Compound  Space group  Theory  Remark  Energy of mixing ΔE$_{mix}$ (reference states: Ta$_3$MnRu$_2$ and Mo$_3$MnRu$_2$, both in space group P4/mmm) [meV atom⁻¹]
Ta$_2$MoMnRu$_2$  I4mm, tetragonal  MACE-MPA-0 (machine-learned potential)  doubtful: the cell and its end members may not have kept one structure  27.83
TaMo$_2$MnRu$_2$  I4/mmm, tetragonal  r²SCAN  doubtful: the cell and its end members may not have kept one structure  102.2